DFT results

Crystal, Symmetry, Method, Result, measured
rubidium sodium sulfide (RbNaS), "P4/nmm, no. 129", PBEsol, calculated direct band gap 2.428 eV, -
indium aluminum sulfide (InAlS3), "R-3, no. 148", PBEsol, lowest zone-centre optic mode frequency (negative when imaginary) 74.29 cm-1, -
CdInGaO4, Imma, PBE, a 6.282 Å; lattice parameter b 6.499 Å; c-axis lattice parameter 9.051 Å; calculated density 6.488 g/cc; nearest-neighbor distance averaged over all atoms 2.088 Å; shortest Cd nearest-neighbour distance 2.194 Å, -
lithium iodide (LiI), "Fm-3m, no. 225", PBE, Debye temperature from elastic constants 198.4 K, "Debye temperature = 179.8 K (rock salt, single crystal, 295 K, from elastic constants, from Hill average velocities, ultrasonic pulse)"